Computed values

Ga dangling bond (backed by two As and one O) with added SH near the interface of Al2O3 on Ga-terminated GaAs(001), 0.7 Å from interface 1 into the GaAs, whose upper (001) face is cation-terminated and abuts Al₂O₃ by HISS (remark: one site in one model; the site was built around H, so may be tight; a lower structure may be missing; the passivant also bonds to other atoms; not checked against measurements) => passivation reaction energy (negative if exothermic) exchanging atoms with orthorhombic S8 and H2 molecules (Fermi level at mid-gap of GaAs) -1.12 eV, energy of passivation by H₂S with release of 1/2 H₂ (exothermic if negative), Fermi level at mid-gap of GaAs -0.63 eV
C dangling bond (backed by three Si, a C adatom over a second-layer C) with added SH near the interface of SiO2 on the polar faces of 4H-SiC, depth 0.4 Å in a-SiO₂ from interface 1, on Si-face 4H-SiC (0001) by DFT (r2SCAN) (remark: one site in one model; the site was built around H, so may be tight; a lower structure may be missing; the passivant also bonds to other atoms; the defect moves or rebonds away from this site; not checked against measurements) => passivation reaction energy (negative if exothermic) exchanging atoms with orthorhombic S8 and H2 molecules (Fermi level at mid-gap of 4H-SiC) -0.64 eV, ΔE_pass for H₂S → 1/2 H₂ passivation (exothermic < 0), EF at midgap of 4H-SiC -0.36 eV